DFT results

Compound & Space group & Case & Theory & Remark & Result \\
\hline
Ru(CH$_{2}$CHCHCH$_{2}$)(CO)$_{3}$/H$_{2}$ thermal ALD process for Ru on Ru(0001) & - & doses: 10 Pa for 2 s then 100 Pa for 10 s, with 5 s purges & a mean-field microkinetic model on optB88-vdW//rev-vdW-DF2 (worse than guessing on published processes) & this model missed its lab check; the precursor already loosens a ligand as it lands; the model has no sink for the precursor's carbon, so any that stays limits growth; no growth of Ru, with solid C favoured; that may be false, as this functional puts deposition too far uphill; not yet steady & net growth per cycle of ruthenium at a deposition temperature of 100 °C 0.0056 atoms/nm² \\
InGaZnO$_{4}$ (amorphous, quench rate = 3 K/ps) & - & Zn atom (bonded to 3 O and 1 H; to 4 O without the defect; 1.69 Å from the defect) at an O vacancy holding one H (charge +1; as H on metal; the missing O was bonded to 2 Ga and 2 Zn; nearest metals Zn at 1.6 Å, Zn at 2.2 Å, Ga at 2.3 Å, Ga at 2.6 Å and Ga at 3.5 Å) & HSE06 on r2SCAN geometries & such values missed their lab check; a learned potential made the glass & ⁶⁷Zn quadrupolar coupling constant C_Q 18.8 MHz \\
cyclo[CH$_{2}$CHCHCHCHCHCHCH]* → cyclo[CHCHCHCHCHCHCHCH]* + H* on Cu(111) & - & - & RPBE//rev-vdW-DF2 & - & forward barrier E$_{a}$,fwd, referenced to the adsorbed reactant 0.71 eV \\
amorphous-phase Ga$_{2}$O$_{3}$ & - & Ga atom (bonded to 4 O; 2.97 Å from the defect) at interstitial H (charge -1; as H on metal; nearest metals Ga at 1.6 Å, Ga at 2.8 Å, Ga at 2.9 Å, Ga at 3.0 Å and Ga at 3.2 Å) & HSE06 on r2SCAN geometries & such values missed their lab check; a learned potential made the glass; usually not the lowest form at this charge & ⁷¹Ga quadrupole coupling constant (C_Q) 23.6 MHz \\
fluorinated monoclinic ZrO2(001), with 7.5 bridging F per nm² & - & recoil ejection of F from the surface, single recoil event of 8.43 eV, outermost F knocked outward at 0° to the surface normal, 2 F-Zr bonds to the substrate, 1.07 nm² supercell at 0 K & r2SCAN molecular dynamics & the fragment may still share charge with the slab where its flight was stopped & force on fluorine directed back towards the surface at 56.61 fs 0.38 eV/Å \\
cleavage of the GeF–Br bond in gas-phase GeFBr & - & - & r2SCAN-D4//ωB97X-D3(BJ) & not checked against measurements & energy required to break the bond at T = 0 K 3.71 eV \\
gas-phase DI process e⁻ + W(CO)(NH$_{3}$) → 2e⁻ + W(NH$_{3}$)⁺ + CO & - & - & CCSD(T)//ωB97X-D3(BJ) & not checked against measurements & thermochemical threshold E$_{th}$(0 K) 7.44 eV \\
4H-SiC & #186 & B at the C position (B$_{C}$), 4H polytype, charge +1, spin 1, on the quasi-cubic site of C, about Cs symmetry, nucleus: Si with 3 C at 1.86 to 1.89 Å and 1 B at 2.01 Å, 2.01 Å from the atom with the most spin, mean of 2 alike & DD-PBE0 on HSE06 geometries & the ground state is unsure & integrated spin magnetization in the atom's Voronoi volume 0.082 electrons \\
SiH$_{3}$SiH$_{2}$* → SiH$_{3}$* + SiH$_{2}$* on W(110) & - & - & optB88-vdW//rev-vdW-DF2 & not checked against measurements; an adsorbate has partly split & reaction energy at infinite separation of the adsorbed species -0.15 eV \\
gas-phase dissociative ionization e⁻ + Ru(dmbd)(CO)2 → Ru(CO)2 + dmbd⁺ + 2 e⁻ & - & dmbd: 2,3-dimethylbutadiene & PBE0-D3(BJ)//ωB97X-D3(BJ) & not checked against measurements & thermochemical threshold E$_{th}$(0 K) 11.05 eV \\
initially bare AlN(10-10), after adsorbing 8.6 Cl per nm² & - & 0.93 nm² cell & RPBE//r2SCAN+rVV10 & a rebuilt layer, which a real surface needn't reach & surface-modification-induced change in vacuum level relative to the electrostatic potential at the slab center 2.23 eV \\
aqueous conversion of [Ta(SO4)2(OH)(H2O)3] (dodecahedral, singlet, ligand bound by 4 sulfuryl O) to [Ta(SO4)2(OH)(H2O)4] (pentagonal bipyramidal, singlet, ligand bound by 2 sulfuryl O) & - & balanced by liquid water; ligand, in any protonation state: sulfate & PBE0-D3(BJ)/SMD//B3LYP-D4 with no outer waters & not checked against measurements & ΔG° at 25 °C 2.2 kJ/mol \\
amorphous indium gallium zinc oxide with an atomic ratio of In:Ga:Zn = 10:1:1 & - & In atom (neighbours O at 2.05, 2.15, 2.17, 2.17 and 2.25 Å; nearest metal Ga at 3.09 Å; 4.56 Å from the defect) at an O vacancy (charge +1; the missing O was bonded to 2 In and 1 Ga; nearest metals Ga at 2.0 Å, In at 2.3 Å, In at 2.7 Å, Zn at 3.6 Å and Ga at 3.8 Å) & HSE06 on r2SCAN geometries & a learned potential made the glass; this form is never the stable one in HSE06 & N$_{s}$↑ − N$_{s}$↓ in the atom's PAW sphere 0.006 electrons; α minus β p-electron population in the atom's PAW sphere 0.002 electrons; atomic d spin population ρ$_{d}$ within the PAW radius 0.000 electrons \\
step NiCl* + H* ⟶ HCl* + Ni* on the mixed Ni/Si-terminated NiSi(111) slab & - & - & rev-vdW-DF2 & this method puts whole depositions too far uphill & reaction energy at infinite separation of the adsorbed species 1.72 eV \\
gas-phase dissociative ionization e⁻ + SiH3(NMe2) → SiH3⁺ + NMe2 + 2 e⁻ & - & - & B2GP-PLYP-D3(BJ)//ωB97X-D3(BJ) & not checked against measurements & thermochemical threshold E$_{th}$(0 K) 11.81 eV \\
bare TiN(100) & - & reaction HBpin → B(pin)* + H* (HBpin = pinacolborane), 1.16 nm² cell, gas at 10 Pa & transition-state theory on r2SCAN+rVV10 & this method missed its lab check on sticking probabilities; the product can fall back, so it assumes a further step that takes 1 s; with estimated vibrations & log₁₀ of the net reaction rate per surface site (s⁻¹) at 150 °C, side reactions ignored -9.0; log₁₀ of the net reaction rate per surface site (s⁻¹) at 250 °C, side reactions ignored -7.0; log₁₀ of the net reaction rate per surface site (s⁻¹) at 350 °C, side reactions ignored -6.1; log₁₀ of the net reaction rate per surface site (s⁻¹) at 450 °C, side reactions ignored -6.9 \\